Simulation summary

Within r²SCAN+rVV10, a wurtzite GaN(0001) film sandwiched between Nb-terminated NbN(111) electrodes under short-circuit conditions (8 cation planes thick, rock-salt NbN strained to fit the film, single domain, at the interface that the polarization points toward) (remark: not checked against measurements; an interface reacted; the film reconstructed here) is found to have an areal density of contacts between nitrogen in the film and niobium in the electrode of 34.2 per nm², a length of the shortest contact between nitrogen in the film and niobium in the electrode of 2.14 Å and a mean interfacial bond length between film N and electrode Nb of 2.15 Å.
Within r²SCAN+rVV10, a shorted MIM capacitor with a wurtzite AlN(0001) layer and SrNbO₃(001) electrodes (NbO₂ termination) (8 cation planes thick, cubic perovskite SrNbO3 strained to fit the film, abrupt single-domain model, at the interface that the polarization points away from) (remark: not checked against measurements; the electrode is strained by up to 5.7%; an electrode reconstructed) is found to have an areal density of contacts between nitrogen in the film and niobium in the electrode of 9.3 per nm², a length of the shortest contact between nitrogen in the film and niobium in the electrode of 2.03 Å, a mean interfacial bond length between film N and electrode Nb of 2.19 Å, an areal density of contacts between aluminum in the film and niobium in the electrode of 16.0 per nm², a length of the shortest contact between aluminum in the film and niobium in the electrode of 2.75 Å and a mean interfacial bond length between film Al and electrode Nb of 3.13 Å.